Simulation summary

Q: What does r2SCAN+rVV10 give for the reaction Al(CH3)3(g) → Al(CH3)2* + CH3* (dissociative adsorption; Al(CH3)2 goes to the P atom and CH3 to the In atom) at the two atoms of one dimer (bare In and bare P) on pristine mixed-dimer-terminated InP(001)-2×4 (A = 2.77 nm² per surface cell)?
A: The transition-state Bader charge of the reacting In atom is 0.61 e, the transition-state Bader charge of the reacting P atom is -1.35 e, the transition-state Bader charge of the reacting Al atom is 2.31 e and the transition-state Bader charge of the reacting C atom is -0.45 e.